{"formula": "V2O5", "sg": "C2/m", "case": "element: O", "xc": "r2SCAN, with a core hole", "mean O 1s BE (with core hole) [eV]": 528.55, "span of 1s XPS binding energies over all oxygen sites [eV]": 1.08}
{"formula": "Bi2ZnTiO6", "sg": "P1", "case": "element: O", "xc": "r2SCAN, with a core hole", "mean O 1s BE (with core hole) [eV]": 527.96, "span of 1s XPS binding energies over all oxygen sites [eV]": 0.54}